baddeleyite-type HfO2, W_Hf-La_Hf complex, charge -2, spin 3/2, about C1 symmetry, nucleus: Hf with 7 O at 2.06 to 2.19 Å, 3.2 Å from the atom with the most spin | r²SCAN on HSE06 geometries | net spin within the atom's Voronoi cell 0.008 electrons